{"compound": "cubic Y₂O₃", "system": "Sn dopant on an Y site (SnY), Y site, CN = 6 (O), d_avg = 2.28 Å, M = 1 μB (q = 0), 0 μB (q = -1)", "method": "r2SCAN meta-GGA", "remark": "one charge is never the lowest (negative U); the host also self-traps holes; such values missed their lab check", "emission FWHM at 0 K for hole capture in charge state -1 [eV]": 0.52}
{"compound": "4H-SiC", "system": "Ge dopant on a Si site next to a Si antisite on the C site (GeSi–SiC), on a hexagonal Si lattice site and a quasi-cubic C lattice site, total spin moment 1 μB in the +1 charge state and 0 μB in the 0 charge state", "method": "DD-r²SCAN", "remark": "the same atoms are lower as another defect; such values missed their lab check", "full width at half maximum of the emission band at 0 K for electron capture at charge +1 [eV]": 0.40}
{"compound": "corundum (Al₂O₃)", "system": "Te dopant on an O site (TeO), overall spin moment 0 μB when the defect charge is +2, 1 μB when it is +1", "method": "HSE06 hybrid DFT", "remark": "such values missed their lab check", "full width at half maximum of the emission band at 0 K for electron capture at charge +2 [eV]": 0.76, "emission FWHM at 0 K for hole capture in charge state +1 [eV]": 0.68}
{"compound": "baddeleyite-type HfO₂", "system": "Si dopant on a Hf site next to a vacant O site (SiHf–VO), O site, CN = 3 (Hf), d_avg = 2.08 Å, M = 1 μB (q = +1), 0 μB (q = 0), metastable at q = 0", "method": "HISS", "remark": "one charge is never the lowest (negative U); the host also self-traps holes; such values missed their lab check", "emission FWHM at 0 K for hole capture in charge state 0 [eV]": 0.52}
{"compound": "Si", "system": "Sb on a lattice site next to Sb on a lattice site (SbSi–SbSi), overall spin moment 0 μB when the defect charge is +2, 1 μB when it is +1", "method": "DD-r²SCAN", "remark": "the pair isn't bound at some charges; depends on the cell's size; such values missed their lab check", "full width at half maximum of the emission band at 0 K for electron capture at charge +2 [eV]": 0.04, "emission FWHM at 0 K for hole capture in charge state +1 [eV]": 0.05}
{"compound": "zinc-blende GaP", "space_group": "F-43m", "system": "Rh on Ga's site, net spin 0 μB at charge +2 and 1 μB at charge +1", "method": "HSE06 hybrid DFT", "remark": "such values missed their lab check", "full width at half maximum of the emission band at 0 K for electron capture at charge +2 [eV]": 0.16}
{"compound": "m-ZrO₂", "system": "As dopant on an O site (AsO), O site, CN = 3 (Zr), d_avg = 2.09 Å, M = 1 μB (q = 0), 0 μB (q = -1)", "method": "DD-r²SCAN", "remark": "it has rearranged away from the named sites; one charge is never the lowest (negative U); the host also self-traps holes; such values missed their lab check", "emission FWHM at 0 K for hole capture in charge state -1 [eV]": 0.49}
{"compound": "AlN", "system": "aluminum–nitrogen divacancy (VAl–VN), overall spin moment 0 μB when the defect charge is 0, 1 μB when it is -1", "method": "HISS", "remark": "a lower electronic state was found; such values missed their lab check", "full width at half maximum of the emission band at 0 K for electron capture at charge 0 [eV]": 0.57, "emission FWHM at 0 K for hole capture in charge state -1 [eV]": 0.56}
{"compound": "GaN", "system": "As dopant on a N site next to an As dopant on a N site (AsN–AsN), overall spin moment 1 μB when the defect charge is +1, 0 μB when it is 0", "method": "HSE06 hybrid DFT", "remark": "such values missed their lab check", "full width at half maximum of the emission band at 0 K for electron capture at charge +1 [eV]": 0.38, "emission FWHM at 0 K for hole capture in charge state 0 [eV]": 0.33}
{"compound": "β-Ga2O3", "space_group": "C2/m", "system": "Mo on Ga's site, on the Ga site with 4 O neighbours at a mean 1.84 Å, net spin 0 μB at charge +3 and 1 μB at charge +2, in a metastable form at charge +2", "method": "DD-r²SCAN", "remark": "the host also self-traps holes; such values missed their lab check", "emission FWHM at 0 K for hole capture in charge state +2 [eV]": 0.54}